Simulation summary

| crystal | space group | system | theory | result |
|---|---|---|---|---|
| VSnSe4 | - | sheet | DFT-PBEsol | E_form -0.43 eV/atom |
| alpha-GeTe | - | +1.2% uniaxial strain along [0001] | DFT-PBE | softest optical mode frequency at q = 0 (negative if unstable) 104.6 1/cm |
| fluorite-type SiO2 | Fm-3m | - | DFT-PBEsol | E − E(C2) 1108 meV per atom |
| FeCoNi | Imm2 | - | DFT-PBEsol | near-Fermi-level density of states (DOS, window half-width ≈ 0.2 eV) 1.135 states/eV per atom; average v_F 2.453 10⁵ m/s; spin polarization around the Fermi energy -67.70 %; maximum site-projected spin moment 2.495 μB |